Calculated properties

- Cd3BeS3Se (space group R3m), +3% shear strain between [1-100] and [11-20]: r2SCAN meta-GGA total energy per atom referenced to zero strain 1.702 meV per atom, shear stress 0.785 GPa
- Ge₄N₄OS (space group No. 8), uniaxial strain ε = +1% along [010]: DFT-LDA total energy per atom referenced to zero strain 0.611 meV per atom, axial stress under uniaxial loading (tensile positive) 1.575 GPa
- NaLiSbNbS6 (space group R3), +4.5% uniaxial strain along [0001]: PET-OMAD-S (machine-learned potential) total energy per atom referenced to zero strain 3.712 meV per atom, axial stress under uniaxial loading (tensile positive) 1.032 GPa
- CaCrO4 (space group I41/amd), +1.5% biaxial strain in the (001) plane, other dimensions held: DFT (PBE) total energy per atom referenced to zero strain 2.084 meV per atom, ⟨σ_∥⟩ (tension positive) 1.859 GPa
- PbTiCl3I3, sheet, -0.8% biaxial strain in its plane: DFT (PBEsol) total energy per atom referenced to zero strain 0.728 meV per atom, mean in-plane 2D stress (positive = tensile) -0.121 N/m
- ordered CdS₀.₄Se₀.₂Te₀.₄ (space group No. 160), uniaxial strain ε = -2.25% along [0001]: DFT (PBEsol) total energy per atom referenced to zero strain 2.666 meV per atom, axial stress under uniaxial loading (tensile positive) -1.287 GPa
- Sn2Si3Ge5 (space group I-4m2), +3% biaxial strain in the (100) plane: LAK total energy per atom referenced to zero strain 21.21 meV per atom, ⟨σ_∥⟩ (tension positive) 4.186 GPa
- TiSnSe4, sheet, +4.8% biaxial strain in its plane: DFT (PBE) total energy per atom referenced to zero strain 35.48 meV per atom, mean in-plane 2D stress (positive = tensile) 2.707 N/m
- SiGe5N8 (space group I-4), -2% biaxial strain in the (001) plane: DFT (PBE) total energy per atom referenced to zero strain 7.478 meV per atom, ⟨σ_∥⟩ (tension positive) -5.098 GPa
- AlGa₅P₆ (space group No. 8), uniaxial strain ε = -2% along [010]: GFN1-xTB (tight binding) total energy per atom referenced to zero strain 2.964 meV per atom, axial stress under uniaxial loading (tensile positive) -2.175 GPa
- ordered Sn₀.₅Ge₀.₅Sb₂Te₄ (space group No. 10), uniaxial strain ε = -0.75% along [100]: rev-vdW-DF2 total energy per atom referenced to zero strain 0.303 meV per atom, axial stress under uniaxial loading (tensile positive) -0.396 GPa
- Mo2SeTe3 (space group Imm2), +2% biaxial strain in the (010) plane, other dimensions held: DFT-LDA total energy per atom referenced to zero strain 10.46 meV per atom, ⟨σ_∥⟩ (tension positive) 3.422 GPa
- SiO2 (space group Ima2), +1.6% biaxial strain in the (001) plane, other dimensions held: PET-MAD-S 1.6 (machine-learned potential) total energy per atom referenced to zero strain 3.941 meV per atom, ⟨σ_∥⟩ (tension positive) 2.141 GPa
- AlGa₂P₃ (space group No. 119), -1% (110) biaxial strain: DFT (PBEsol) total energy per atom referenced to zero strain 1.848 meV per atom, ⟨σ_∥⟩ (tension positive) -1.402 GPa
- HgGeSe2 (space group Pmn21), -1.2% biaxial strain in the (001) plane: DFT (PBE) (remark: doubtful: it relaxed to a cell whose proportions differ from the given one's by over 8%) total energy per atom referenced to zero strain 1.247 meV per atom, ⟨σ_∥⟩ (tension positive) -0.515 GPa
- ordered Zr₀.₅Ti₀.₅O₂ (space group No. 12), (010) plane strained biaxially by +1.5%, remaining dimensions unchanged: PET-OMat-S (machine-learned potential) total energy per atom referenced to zero strain 6.759 meV per atom, ⟨σ_∥⟩ (tension positive) 5.097 GPa